Computed values

the aqueous cleavage of the Si-Si bond of SiH2(SiH3)-SiH3 (a cluster model of silicon) by water (helped by F⁻), 3 further explicit waters, etchant at 1 mol/L, direct path with no adduct by r²SCAN-D4/SMD//B3LYP-D4 (remark: this method missed its lab check; rough, as its top isn't a saddle) -> Gibbs energy barrier at 25 °C (largest rise from the reactants or any minimum reached first) 116.0 kJ/mol, log10 of the Eyring rate per bond in s⁻¹ (25 °C, 1 mol/L of etchant) -7.5
the aqueous cleavage of the Si-O bond of Si(OH)3-OAl(OH)2(H2O) (a cluster model of a silicate of Al) by water, 3 further explicit waters, in pure water, an alternative to the lowest path found, associative path by r²SCAN-D4/SMD//B3LYP-D4 (remark: this method missed its lab check; the metal has fewer neighbors than in many solids, so may react far more easily than its film; the metal may hold too few waters; forms with a further bridge, which can be much lower, were left out) -> Gibbs energy barrier at 25 °C (largest rise from the reactants or any minimum reached first) 79.2 kJ/mol